First-principles data

Sb2OTe2 (space group P4/nmm) | PBE+D3(BJ) | calculated E_gap 0.00 eV
AuIn3 (space group P63/mmc) | DFT-LDA (remark: doubtful: it includes the strain energy of another functional's geometry) | E_f -0.02 eV per atom
CdSn3O4, 2D sheet | DFT (PBEsol) | E_f -1.08 eV per atom
Pt3Cd3Ga2 (space group Pmm2) | DFT (PBEsol) (remark: doubtful) | density of states within about 0.2 eV of the Fermi energy 0.327 states/eV per atom
SeMoO6 (space group Cmmm) | PET-MAD-S 1.6 (machine-learned potential) (remark: without LO-TO splitting) | highest Γ-point phonon frequency 1012 cm^-1
SnSiO4 (space group Cmmm), -1.2% biaxial strain in the (010) plane | MACE-MPA-0 (machine-learned potential) | strain energy per atom 6.664 meV per atom | average in-plane normal stress (+ tensile, − compressive) -8.845 GPa
MgZn7O8 (space group Pm) | DFT (PBEsol) | E_f -1.64 eV per atom
Sr2HfZrO6 (space group P4/mmm) | HSE03 | calculated E_gap 4.79 eV
ZrWO5 (space group Pm), ε_biax = -4.5% in the (100) plane | DFT (PBEsol) | largest O–ligand distance in the first coordination shell 2.223 Å | εzz (z normal to the (100) plane) 2.866 %
Li2AuPtCd4 (space group R3m) | PET-OMAD-S (machine-learned potential) | K0 68 GPa
Ge3Si3N8 (space group P-6), ε_biax = +1.2% in the (0001) plane | PBE0@PBE | calculated direct band gap 4.952 eV
RuCu3Al8 (space group C222), +2% biaxial strain in the (010) plane | DFT-LDA | density of states within about 0.4 eV of the Fermi energy 0.407 states/eV per atom | average in-plane normal stress (+ tensile, − compressive) 2.865 GPa
K2Ge2Cr2O7 (space group P1) | PBE+U | highest spin moment of any atom 3.700 μB
Ag5In3Sb4 (space group Pmm2) | PET-MAD-S 1.6 (machine-learned potential) | E_f 0.09 eV per atom
In2GaAlO6 (space group P-6m2), (11-20) plane strained biaxially by +3%, remaining dimensions unchanged | vdW-DF-C09 | calculated E_gap 1.03 eV
TiVO4 (space group Cmmm), uniaxial [001] strain of +1%, laterally clamped | DFT (PBE) | density of states within about 0.2 eV of the Fermi energy 0.497 states/eV per atom | spin polarisation near the Fermi level 99.95 % | highest spin moment of any atom 1.096 μB